Simulation summary

NiPtSi4 (P21212, #18) | MACE-MPA-0 (machine-learned potential) | shear modulus (Hill average): 52.46 GPa | Young's modulus (Hill average): 140.5 GPa | Poisson's ratio (Hill average): 0.339 | longitudinal speed of sound in a polycrystal: 5.685 km/s | transverse speed of sound in a polycrystal: 2.805 km/s | elastic Debye temperature: 378.5 K
Cu2Te (Cmcm), -1% biaxial strain in the (010) plane | HSE06+D3(BJ) | density of states within about 0.2 eV of the Fermi level: 0.311 states/eV per atom
CsCdIrCl6 (P312, #149), constrained to the CsMgIrCl6 lattice | PBEsol | elastic constant C33: 31.60 GPa | elastic constant C44: 6.76 GPa | Poisson's ratio (Hill average): 0.370 | longitudinal speed of sound in a polycrystal: 2.864 km/s | transverse speed of sound in a polycrystal: 1.299 km/s | elastic Debye temperature: 141.3 K
V3IrRh (Cmmm, #65) | r²SCAN | density of states within about 0.4 eV of the Fermi level: 0.972 states/eV per atom
MgSn3N4 (Pm-3m, #221) | HISS+SOC | bulk modulus: 187 GPa
GdC2 (C2/c, #15) | HSE06 | magnetic moment: 2.3 μB/atom
C6H4F4Br2Bi2 (P-1, #2) | LDA | formation energy: -0.3 eV/atom
Pt3PbSb2 (Cmcm, #63) | HSE06 | theoretical band gap: 0.0 eV
C4N5Te3 (P-1, #2), under 4.5 GPa | rVV10 | lattice constant a: 3.984 Å | lattice constant b: 8.979 Å | lattice constant c: 9.977 Å | density: 4.860 g/cm³ | mean distance to the nearest neighbour: 1.555 Å | mean distance from the Te site to its 2 nearest neighbours: 2.061 Å
HfVAg (P4/nmm, #129) | PET-OMAD-S (machine-learned potential) (remark: without LO-TO splitting) | highest zone-center phonon: 270 cm-1
PbCd4Te5 (Imm2, #44) | PET-MAD-S 1.6 (machine-learned potential) | formation energy: -0.5 eV/atom
ordered LuW0.5Mo0.5 (P4mm, #99), (100)-plane biaxial strain: -2% | r²SCAN | volume: 21 Å³/atom
Cu3PS4 (I-42m, #121) | PET-OMat-S (machine-learned potential) | formation energy: -0.3 eV/atom
TiCoGe (P-62m), at 5 GPa | MS2 | magnetic moment: 0.3 μB/atom
CaBeSe2 (I-42d, #122) | BEEF-vdW | theoretical smallest direct gap: 2.544 eV
AlPd2Cu (P4/mmm) | LDA | density of states within about 0.2 eV of the Fermi level: 0.179 states/eV per atom | mean Fermi velocity: 7.031 10⁵ m/s | shear modulus (Hill average): 83.92 GPa | Young's modulus (Hill average): 220.8 GPa | elastic constant C11: 290.1 GPa | elastic constant C12: 147.3 GPa
ordered In0.8Ga0.2Sb0.4As0.6 (Cm, #8), (100)-plane biaxial strain: -0.5% | r²SCAN | theoretical band gap: 0.0 eV
TiRu2Ni (P4/mmm, #123) | MACE-MPA-0 (machine-learned potential) | elastic constant C44: 126.3 GPa | Poisson's ratio (Hill average): 0.332 | longitudinal speed of sound in a polycrystal: 5.594 km/s | transverse speed of sound in a polycrystal: 2.803 km/s | elastic Debye temperature: 394.1 K
WPt2Cd (P4/mmm, #123) | PBEsol | formation energy: -0.3 eV/atom
La2SiBr2 (P-3m1, #164) | PET-OMAD-S+D3(BJ) (machine-learned potential) | bulk modulus: 31 GPa
LiYbCd (P-6m2), -4.5% uniaxial strain along [11-20] | PBEsol (remark: doubtful) | energy relative to the unstrained cell: 6.143 meV/atom
Cs2KVBr6 (Fm-3m) | r²SCAN | magnetic moment: 0.2 μB/atom
CsKOsO4 (I-4, #82) | MACE-MPA-0 (machine-learned potential) | volume: 27 Å³/atom
BaPt2P (I41/amd), +1.5% biaxial strain in the (110) plane | PBEsol | theoretical band gap: 0.0 eV